Calculations on a neutral P vacancy in Mn6Ni16P7 (space group Fm-3m) (site 24d at 0 0.25 0.25, P-rich) with r2SCAN meta-GGA yield a formation energy of 3.3 eV.

With r2SCAN meta-GGA, we obtain for the (101) surface plane of Fe5SiB2 (space group I4/mcm) (terminated by Fe over B) a work function of 4.3 eV.